DFT results

| Crystal | Space group | Case | Theory | Remark | Result |
|---|---|---|---|---|---|
| TaN | P-6m2 | cleavage through a sheet of interstitial B in the (10-10) plane, WC-type structure, 2.95 B per nm² or 1 per 4 primitive cells of the plane, neutral cell, cut between atomic planes 1.70 Å apart, with N outermost on one side and Ta on the other | r²SCAN+rVV10 on r²SCAN geometries | not checked against measurements; r2SCAN probably overstates the clean faces' magnetism | rigid ΔW_sep per B atom (doped minus pure crystal) -2.31 eV; ideal cleavage strength (rigid separation, estimated at the opening where the r2SCAN stress peaks) 61.0 GPa; relative change in cohesive strength vs. the pure crystal (estimated at the r2SCAN peak-stress separation) -6.2 % |
| Co | P63/mmc, hexagonal | cleavage along a (0001) plane decorated with B interstitials, B coverage 4.78 atoms nm⁻² or 1 per 4 primitive 1×1 cells, no net cell charge, cleavage through a 1.98 Å interlayer gap | RPBE on rescaled PBEsol geometries | not checked against measurements | rigid ΔW_sep per B atom (doped minus pure crystal) 0.36 eV; maximum traction under rigid separation (estimated at the PBEsol peak-traction opening) 30.9 GPa; relative change in peak traction with respect to the pure crystal, estimated at the PBEsol peak opening 6.8 % |